When La substituting for Y in Y2Rh3PdGa4 (C222) (1 in 6) is calculated with r2SCAN, the electronic density of states near the Fermi level (within about 0.4 eV) is 0.526 states/eV per atom. We ran r2SCAN on lutetium-site scandium (site 2 of 3) in lutetium(III) telluride (R3̄) (1 of 12 replaced) and found that its a is 7.410 angstrom, its c-axis length is 21.22 angstrom, its mean dopant–neighbour distance over the 6 closest atoms is 2.951 angstrom and its change in average atomic volume is -0.867 %. Measurements on undoped Cu2CdSiS4 (wurtz-stannite, Pmn21) find a band gap of 2.45 eV (300 K, indirect). We ran optB88-vdW on Ge substituting for S (site 3 of 3) in Cu2CdSiS4 (Pmn21) (6.25% Ge) (remark: doubtful) and found that its calculated widest gap in the density of states around EF is 0.384 eV. When gallium-site arsenic in Mo₂Ga₂C (P6₃/mmc) (1 of 16 replaced) is calculated with PBEsol, the electronic density of states near the Fermi level (within about 0.4 eV) is 0.416 states/eV per atom. When the (101̄0) face of Zr₆ZnSb₂ (P6̄2m) (thickness t = 6.6 Å) is calculated with LDA, the electronic density of states near the Fermi level (within about 0.2 eV) is 1.452 states/eV per atom. When the (100) face of AlBAs₂ (P4̄m2) (thickness t = 12.8 Å) is calculated with r²SCAN+D3(BJ)-ATM, the E_surf is 0.98 J m⁻². When Cs₂TaF₂Br₄ (C2/m) is calculated with r2SCAN, the a is 10.17 angstrom, the unit cell dimension b is 10.86 angstrom and the c-axis length is 7.383 angstrom. We ran HSE06 on RuPt (P4/nmm) and found that its calculated energy band gap is 0.00 eV. When Ti₂VC₂ (C2/m) is calculated with PET-OMAD-S (machine-learned potential), the lowest optical phonon frequency at Γ (imaginary shown as negative) is 174.2 1/cm. When InGa₂AlO₆ (C2/c) is calculated with r2SCAN (remark: doubtful), the hole effective mass (harmonic mean over directions) is 2.159 m_e. We ran r2SCAN on a neutral sulfur monovacancy (site 2 of 2) in lanthanum sulfide (C2/m) (La-rich limit, 30-atom supercell) and found that its formation energy E_f is 0.90 eV. We ran TM on the (010) face of Pd₄Te (Fdd2) (thickness t = 9.9 Å) and found that its electron work function is 4.56 eV.